Computed values

- Hf-Rh-Fe-Al compound Hf3RhFe2Al3 in P-62m, #189: GGA-PBEsol formation energy -0.6 eV per atom
- magnesium bismuth nitride Mg4Bi2N in I4/mmm, #139: TM formation energy -0.4 eV per atom